First-principles data

Calculations on CH3C(CH)OH adsorbed on Al/Cu-terminated η2-CuAl(001) (axes b < c < a) with rev-vdW-DF2 (remark: some starts fell apart, so it may be short-lived) yield a smallest bond length between C of the adsorbate and Al of the surface of 1.99 Å, a smallest bond length between O of the adsorbate and Al of the surface of 2.00 Å, an intra-adsorbate C–H bond length of 1.10 Å, a longest intra-adsorbate C-C bond length of 1.49 Å, an intra-adsorbate C–O bond length of 1.45 Å and an intra-adsorbate O–H bond length of 1.00 Å.